Computed values

[PBE] A15 Mo3Ga [Pm-3n]: density of states within about 0.4 eV of the Fermi level = 0.446 states/eV per atom
[rev-vdW-DF2] trigonal ordered W₀.₅Mo₀.₅Se₁.₅Te₀.₅ [P3m1, no. 156], Bi-for-Mo substitution (Bi_Mo) (next to 6 Se), 1 in 6: computed gap between filled and empty levels = 0.000 eV
[PET-OMat-S (machine-learned potential)] InGa2Bi3 [I-4m2]: shear modulus (Hill average) = 15.34 GPa, Young's modulus (Hill average) = 39.91 GPa, elastic constant C11 = 57.41 GPa, elastic constant C12 = 16.21 GPa, elastic constant C13 = 26.92 GPa, elastic constant C33 = 45.80 GPa
[PBEsol+D3(BJ)] rhombohedral Sn₃S₅Se [R3, no. 146], ultrathin sheet, 1 layer (remark: doubtful): electron affinity = 5.26 eV